First-principles data

DFT (r2SCAN) predicts that Ag2Zn (#15) has an interband part of Im ε(ω) at a photon energy of 3 eV of 3.5 and an interband part of Im ε(ω) at a photon energy of 5 eV of 3.7.

DFT (r2SCAN) gives NiIr2Ge4 (#12) an interband part of Im ε(ω) at a photon energy of 3 eV of 15 and an interband part of Im ε(ω) at a photon energy of 5 eV of 12.

DFT (r2SCAN) predicts that HfGa4Al (#11) has an interband part of Im ε(ω) at a photon energy of 3 eV of 23 and an interband part of Im ε(ω) at a photon energy of 5 eV of 7.8.

DFT (r2SCAN) predicts that NiPtSb (#11) has an interband part of Im ε(ω) at a photon energy of 3 eV of 14 and an interband part of Im ε(ω) at a photon energy of 5 eV of 9.6.

DFT (r2SCAN) predicts that Mg2Pd2Pt4P (#139) has an interband part of Im ε(ω) at a photon energy of 0.5 eV of 49, an interband part of Im ε(ω) at a photon energy of 0.75 eV of 44, an interband part of Im ε(ω) at a photon energy of 1 eV of 40, an interband part of Im ε(ω) at a photon energy of 1.25 eV of 35, an interband part of Im ε(ω) at a photon energy of 1.5 eV of 32 and an interband part of Im ε(ω) at a photon energy of 2 eV of 18.

DFT (r2SCAN) predicts that NbNi9Ge2 (#123) has an interband part of Im ε(ω) at a photon energy of 3 eV of 17 and an interband part of Im ε(ω) at a photon energy of 5 eV of 8.8.

DFT (r2SCAN) predicts that Mo3As7 (#229) has an interband part of Im ε(ω) at a photon energy of 0.5 eV of 62, an interband part of Im ε(ω) at a photon energy of 0.75 eV of 26, an interband part of Im ε(ω) at a photon energy of 1 eV of 11, an interband part of Im ε(ω) at a photon energy of 1.25 eV of 11, an interband part of Im ε(ω) at a photon energy of 1.5 eV of 8.9 and an interband part of Im ε(ω) at a photon energy of 2 eV of 14.

DFT (r2SCAN) predicts that Ti3AlN (#63) has an interband part of Im ε(ω) at a photon energy of 0.5 eV of 38, an interband part of Im ε(ω) at a photon energy of 0.75 eV of 27, an interband part of Im ε(ω) at a photon energy of 1 eV of 20, an interband part of Im ε(ω) at a photon energy of 1.25 eV of 20, an interband part of Im ε(ω) at a photon energy of 1.5 eV of 23 and an interband part of Im ε(ω) at a photon energy of 2 eV of 20.

r²SCAN+rVV10 predicts that CsCePdS3 (P21/m) has an interband part of Im ε(ω) at a photon energy of 3 eV of 3.6 and an interband part of Im ε(ω) at a photon energy of 5 eV of 3.0.

DFT (r2SCAN) predicts that MgRh4Ir (#12) has an interband part of Im ε(ω) at a photon energy of 0.5 eV of 181, an interband part of Im ε(ω) at a photon energy of 0.75 eV of 121, an interband part of Im ε(ω) at a photon energy of 1 eV of 87, an interband part of Im ε(ω) at a photon energy of 1.25 eV of 65, an interband part of Im ε(ω) at a photon energy of 1.5 eV of 45 and an interband part of Im ε(ω) at a photon energy of 2 eV of 27.

DFT (r2SCAN) predicts that La4S7 (#121) has an interband part of Im ε(ω) at a photon energy of 3 eV of 1.9 and an interband part of Im ε(ω) at a photon energy of 5 eV of 7.9.

r²SCAN+rVV10 gives Y6Si2SbTe3 (#12) an interband part of Im ε(ω) at a photon energy of 3 eV of 8.7 and an interband part of Im ε(ω) at a photon energy of 5 eV of 10.

DFT (r2SCAN) predicts that SrRhIr (Imma) has an interband part of Im ε(ω) at a photon energy of 3 eV of 9.3 and an interband part of Im ε(ω) at a photon energy of 5 eV of 6.4.

DFT (r2SCAN) gives filled skutterudite BaRu4As12 an interband part of Im ε(ω) at a photon energy of 3 eV of 23 and an interband part of Im ε(ω) at a photon energy of 5 eV of 13.

DFT (r2SCAN) gives MgCu2Si2 (#139) an interband part of Im ε(ω) at a photon energy of 0.5 eV of 28, an interband part of Im ε(ω) at a photon energy of 0.75 eV of 20, an interband part of Im ε(ω) at a photon energy of 1 eV of 20, an interband part of Im ε(ω) at a photon energy of 1.25 eV of 13, an interband part of Im ε(ω) at a photon energy of 1.5 eV of 9.6 and an interband part of Im ε(ω) at a photon energy of 2 eV of 13.

r²SCAN+rVV10 gives SnIrSe3 (P21/m) an interband part of Im ε(ω) at a photon energy of 3 eV of 14 and an interband part of Im ε(ω) at a photon energy of 5 eV of 10.

DFT (r2SCAN) gives HfZrNiSi2 (#12) an interband part of Im ε(ω) at a photon energy of 3 eV of 14 and an interband part of Im ε(ω) at a photon energy of 5 eV of 11.

DFT (r2SCAN) gives FeRh2Cu2 (#166) an interband part of Im ε(ω) at a photon energy of 0.5 eV of 58, an interband part of Im ε(ω) at a photon energy of 0.75 eV of 46, an interband part of Im ε(ω) at a photon energy of 1 eV of 40, an interband part of Im ε(ω) at a photon energy of 1.25 eV of 38, an interband part of Im ε(ω) at a photon energy of 1.5 eV of 32 and an interband part of Im ε(ω) at a photon energy of 2 eV of 28.

DFT (r2SCAN) predicts that Zr6Zn23Si (#225) has an interband part of Im ε(ω) at a photon energy of 3 eV of 19 and an interband part of Im ε(ω) at a photon energy of 5 eV of 9.7.

DFT (r2SCAN) predicts that La2Pt6Sn (#12) has an interband part of Im ε(ω) at a photon energy of 0.5 eV of 46, an interband part of Im ε(ω) at a photon energy of 0.75 eV of 33, an interband part of Im ε(ω) at a photon energy of 1 eV of 33, an interband part of Im ε(ω) at a photon energy of 1.25 eV of 33, an interband part of Im ε(ω) at a photon energy of 1.5 eV of 30 and an interband part of Im ε(ω) at a photon energy of 2 eV of 21.

r²SCAN+rVV10 predicts that 1T-VS2 has an interband part of Im ε(ω) at a photon energy of 3 eV of 5.5 and an interband part of Im ε(ω) at a photon energy of 5 eV of 9.9.

DFT (r2SCAN) predicts that Hf2Co (Pnma) has an interband part of Im ε(ω) at a photon energy of 3 eV of 20 and an interband part of Im ε(ω) at a photon energy of 5 eV of 10.

DFT (r2SCAN) gives YAgAuZn (#216) an interband part of Im ε(ω) at a photon energy of 3 eV of 6.5 and an interband part of Im ε(ω) at a photon energy of 5 eV of 8.2.

DFT (r2SCAN) gives Ba4SrB3N6 (#229) an interband part of Im ε(ω) at a photon energy of 0.5 eV of 13, an interband part of Im ε(ω) at a photon energy of 0.75 eV of 9.2, an interband part of Im ε(ω) at a photon energy of 1 eV of 1.3, an interband part of Im ε(ω) at a photon energy of 1.25 eV of 0.41, an interband part of Im ε(ω) at a photon energy of 1.5 eV of 0.29 and an interband part of Im ε(ω) at a photon energy of 2 eV of 1.3.

DFT (r2SCAN) gives ScCu6Au6 (Immm) an interband part of Im ε(ω) at a photon energy of 3 eV of 11 and an interband part of Im ε(ω) at a photon energy of 5 eV of 4.8.

DFT (r2SCAN) gives CaAg5In2 (#71) an interband part of Im ε(ω) at a photon energy of 0.5 eV of 77, an interband part of Im ε(ω) at a photon energy of 0.75 eV of 38, an interband part of Im ε(ω) at a photon energy of 1 eV of 37, an interband part of Im ε(ω) at a photon energy of 1.25 eV of 28, an interband part of Im ε(ω) at a photon energy of 1.5 eV of 21 and an interband part of Im ε(ω) at a photon energy of 2 eV of 8.4.

r²SCAN+rVV10 predicts that KAgZrTeSe2 (#11) has an interband part of Im ε(ω) at a photon energy of 3 eV of 8.1 and an interband part of Im ε(ω) at a photon energy of 5 eV of 7.3.

r²SCAN+rVV10 predicts that Y4AsTe3 (#139) has an interband part of Im ε(ω) at a photon energy of 3 eV of 4.6 and an interband part of Im ε(ω) at a photon energy of 5 eV of 9.3.

DFT (r2SCAN) predicts that Ca2Au3 (#71) has an interband part of Im ε(ω) at a photon energy of 0.5 eV of 65, an interband part of Im ε(ω) at a photon energy of 0.75 eV of 34, an interband part of Im ε(ω) at a photon energy of 1 eV of 17, an interband part of Im ε(ω) at a photon energy of 1.25 eV of 11, an interband part of Im ε(ω) at a photon energy of 1.5 eV of 13 and an interband part of Im ε(ω) at a photon energy of 2 eV of 10.

DFT (r2SCAN) predicts that La2Pt4Ga3As (#115) has an interband part of Im ε(ω) at a photon energy of 0.5 eV of 84, an interband part of Im ε(ω) at a photon energy of 0.75 eV of 51, an interband part of Im ε(ω) at a photon energy of 1 eV of 40, an interband part of Im ε(ω) at a photon energy of 1.25 eV of 27, an interband part of Im ε(ω) at a photon energy of 1.5 eV of 20 and an interband part of Im ε(ω) at a photon energy of 2 eV of 13.

DFT (r2SCAN) predicts that Sr2Mg6Ga3 (#189) has an interband part of Im ε(ω) at a photon energy of 3 eV of 11 and an interband part of Im ε(ω) at a photon energy of 5 eV of 2.7.

DFT (r2SCAN) predicts that Sr2Rh4GaGe3 (#115) has an interband part of Im ε(ω) at a photon energy of 0.5 eV of 80, an interband part of Im ε(ω) at a photon energy of 0.75 eV of 56, an interband part of Im ε(ω) at a photon energy of 1 eV of 37, an interband part of Im ε(ω) at a photon energy of 1.25 eV of 27, an interband part of Im ε(ω) at a photon energy of 1.5 eV of 23 and an interband part of Im ε(ω) at a photon energy of 2 eV of 13.